Calculated properties

bare TiN(100) slab, reaction [C7H6O]* + Mo(CO)6 → [C7H6O]Mo(CO)5* + CO at a full inhibitor layer of benzaldehyde (bound by benzaldehyde → benzaldehyde*; 2.2 per nm²), 1.78 nm² cell, gas at 10 Pa by transition-state theory on r2SCAN+rVV10 (remark: not checked against measurements; a higher saddle may lie on the way; no saddle was found; the products lie above the transition state; with estimated vibrations) -> log10 of the reactive uptake coefficient at 250 °C -8.2
methylated amorphous SiO2 with 2.8 Si-CH3/nm² and 1.4 OH/nm² (model of SiOCH), reaction [C2H3O2]* + Ru(PhEt)(Et-chd) → [C2H3O2]Ru(PhEt)* + Et-chd (Ru(PhEt)(Et-chd) = (1-ethyl-1,4-cyclohexadiene)(ethylbenzene)ruthenium) at a full inhibitor layer of acetic acid (bound by AcOH + OH* → C2H3O2* + H2O; 0.7 per nm²), 1.45 nm² cell, gas at 10 Pa by transition-state theory on rev-vdW-DF2//r2SCAN+rVV10 (remark: not checked against measurements; no saddle was found; one patch of a glass that a learned potential made; the products lie above the transition state; the slab may have a lower form; with estimated vibrations) -> log10 of the reactive uptake coefficient at 250 °C -28.3
bare amorphous Al2O3, reaction Hf(OtBu)4 → Hf(OtBu)3* + OtBu* (Hf(OtBu)4 = tetrakis(tert-butoxo)hafnium), 1.11 nm² cell, gas at 10 Pa by transition-state theory on HSE06-D3(BJ)//r2SCAN+rVV10 (remark: r2SCAN+rVV10 missed its lab check on sticking probabilities; an upper limit; no saddle was found; one patch of a glass that a learned potential made) -> log10 of the reactive uptake coefficient at 250 °C 0.0
bare W(110), reaction [C5H7O2]* + Mo(C6H6)2 → [C5H7O2]Mo(C6H6)* + C6H6 at a full inhibitor layer of acetylacetone (enol) (bound by Hacac → C5H7O2* + ½ H2; 2.7 per nm²), 1.48 nm² cell, gas at 10 Pa by transition-state theory on rev-vdW-DF2//r2SCAN+rVV10 (remark: not checked against measurements; a structure isn't fully relaxed; from a constrained structure, not a true saddle; with estimated vibrations) -> log10 of the reactive uptake coefficient at 250 °C -19.0
clean (110) surface of molybdenum, reaction MoCl5 → MoCl4* + Cl* at a full inhibitor layer of (dimethylamino)dimethyl(3,3,3-trifluoropropyl)silane (bound by SiMe2(C2H4CF3)(NMe2) → SiC7H15NF3* + ½ H2; 2.0 per nm²), less one molecule per cell,, 1.54 nm² cell, gas at 10 Pa by transition-state theory on r2SCAN+rVV10 (remark: not checked against measurements; an upper limit; with estimated vibrations) -> log10 of the reactive uptake coefficient at 400 °C 0.0